Computed values

crystal & space group & theory & remark & computed least direct gap [eV] \\
\hline
monoclinic K₂Na₃(N₃)₅ & #12 & r²SCAN+rVV10 & - & 4.77 \\
rhombohedral perovskite HgTiO₃ & #167 & HSE06 & - & 2.82 \\
cubic NaBa₄B₃N₆ & #229 & r2SCAN & - & 2.97 \\
tetragonal lithium neodymium selenide (LiNdSe₂) & #141 & HSE06 & 4f levels left out & 2.24 \\
tetragonal iridium tantalum oxide (IrTaO₄) & #109 & r2SCAN & - & 1.40 \\
orthorhombic cesium barium indium selenide (CsBaInSe₃) & #63 & HSE06 & - & 2.00 \\
monoclinic TlPb₂BrCl₆ & #12 & HSE06 & - & 2.49 \\
TlLaO2 & R-3m & HSE06 & - & 2.82 \\